Simulation summary

Calculations on a near-interfacial H_i defect in the a-HfO2/single-layer WS2 heterostructure (monolayer WS2, 0.4 Å from interface 1, O CN = 1 at q = +1, Hf CN = 1 at q = -1) with TASK (remark: one site in one model; shallow levels aren't counted) yield a stable net charge for a Fermi energy anywhere between the band edges of the WS2 monolayer of 1 e.